r2SCAN+rVV10 gives uranyl selenite (UO2(SeO3)) (No. 11) a bulk modulus divided by modulus of rigidity of 1.44, a v_l of 3.24 km s⁻¹, a transverse wave speed c_T of 1.94 km s⁻¹, an average acoustic velocity of 2.15 km s⁻¹, a Debye temperature (Θ_D) of 261 K and a κ_L,min of 0.66 W/(m K).